DFT results

Crystal  System  Theory  Remark  Result
otherwise H-terminated Si(001)-(2×1)  reaction Ga(CH3)2* + H* → GaCH3* + CH4(g) (elimination from an adsorbed fragment; the group's CH3 leaves with the other site's H) at neighbouring atoms of two dimers in one row (Ge-Ga(CH3)2 and Ge-H), slab area 2.36 nm² per cell  transition-state theory on RPBE//r2SCAN+rVV10  not checked against measurements  log10 of the barrier-crossing rate constant (k in s⁻¹) at 400 °C -0.1; log10 of the barrier-crossing rate constant (k in s⁻¹) at 600 °C 2.8; log10 of the barrier-crossing rate constant (k in s⁻¹) at 800 °C 4.6; log10 of the barrier-crossing rate constant (k in s⁻¹) at 1000 °C 5.9
hydroxylated (101) surface of α-cristobalite SiO₂, 4.9 OH nm⁻², all single silanols  reaction O-WCl4* + NH3 → O-WCl3(NH2)* + HCl (co-reactant's ligand exchange; following O-H* + WCl5 → O-WCl4* + HCl; the grafted W is bonded to one O and one OH of the surface), periodic surface cell, 1.63 nm²  transition-state theory on HSE06-D3(BJ)//r2SCAN+rVV10 with a ωB97M-V cluster correction  r2SCAN+rVV10 missed its lab check on barriers; a lower path may exist; the products lie above the transition state; the saddle may be that of another motion  base-10 logarithm of the rate constant (s⁻¹) at 100 °C, with the adsorbed state as the initial state -5.0; base-10 logarithm of the rate constant (s⁻¹) at 200 °C, with the adsorbed state as the initial state -0.9; base-10 logarithm of the rate constant (s⁻¹) at 300 °C, with the adsorbed state as the initial state 1.8; base-10 logarithm of the rate constant (s⁻¹) at 400 °C, with the adsorbed state as the initial state 3.7